[transition-state theory on rev-vdW-DF2//r²SCAN+rVV10] amorphous SiO2 with 4.1 OH per nm², reaction O-H* + HfCpCl3 → O-Hf(C5H5)Cl2* + HCl (HfCpCl3 = trichloro(cyclopentadienyl)hafnium) at a full inhibitor layer of (dimethylamino)trimethylsilane (bound by SiMe3(NMe2) + H* → SiC3H9* + C2H7N; 2.8 per nm²), less one molecule per cell,, 1.45 nm² cell, gas at 10 Pa (remark: not checked against measurements; one patch of a glass that a learned potential made; the slab has a lower form; with estimated vibrations): log10(r_net / s⁻¹) per site at 150 °C, competing reactions neglected = -3.1, log10(r_net / s⁻¹) per site at 250 °C, competing reactions neglected = -2.9, log10(r_net / s⁻¹) per site at 350 °C, competing reactions neglected = -2.7
[transition-state theory on r²SCAN+rVV10] bare W(110), reaction Hf(OtBu)4 → Hf(OtBu)3* + OtBu* (Hf(OtBu)4 = tetrakis(tert-butoxo)hafnium) at a full inhibitor layer of pyridine (bound by pyridine → C5H4N* + ½ H2; 4.7 per nm²), less one molecule per cell,, 1.48 nm² cell, gas at 10 Pa (remark: not checked against measurements; from a constrained structure, not a true saddle; the final products' energy is unknown; the inhibitors move aside, over an unknown barrier; with estimated vibrations): log10(r_net / s⁻¹) per site at 150 °C, competing reactions neglected = -30.2, log10(r_net / s⁻¹) per site at 250 °C, competing reactions neglected = -25.8, log10(r_net / s⁻¹) per site at 350 °C, competing reactions neglected = -22.8
[transition-state theory on r²SCAN+rVV10] clean (0001) facet of Ru, reaction Hf(NMe2)4 → Hf(NMe2)3* + NMe2* (Hf(NMe2)4 = tetrakis(dimethylamido)hafnium) at a full inhibitor layer of diethyl sulfide (bound by Et2S → C2H5S* + C2H5*; 2.5 per nm²), less one molecule per cell,, 1.57 nm² cell, gas at 10 Pa (remark: not checked against measurements; the inhibitors move aside, over an unknown barrier; the product can fall back, so it assumes a further step that takes 1 s; the top may be a constrained point on the way into the layer; with estimated vibrations): log10(r_net / s⁻¹) per site at 150 °C, competing reactions neglected = -4.4, log10(r_net / s⁻¹) per site at 250 °C, competing reactions neglected = -7.4, log10(r_net / s⁻¹) per site at 350 °C, competing reactions neglected = -9.4
[transition-state theory on rev-vdW-DF2//r²SCAN+rVV10] a-Si3N4 with an areal density of 4.3 per nm² for NH2 and 4.3 per nm² for NH, reaction EtSH → SEt* + H* (by S-H scission, opening one of the surface's Si-N bonds; EtSH = ethanethiol), 1.16 nm² cell, gas at 10 Pa (remark: this method missed its lab check on sticking probabilities; its edge-sharing tetrahedra may be unusually reactive; one patch of a glass that a learned potential made; the product can fall back, so it assumes a further step that takes 1 s; the slab has a lower form; with estimated vibrations): log10(r_net / s⁻¹) per site at 150 °C, competing reactions neglected = -8.9, log10(r_net / s⁻¹) per site at 250 °C, competing reactions neglected = -9.9, log10(r_net / s⁻¹) per site at 350 °C, competing reactions neglected = -10.5, log10(r_net / s⁻¹) per site at 450 °C, competing reactions neglected = -10.9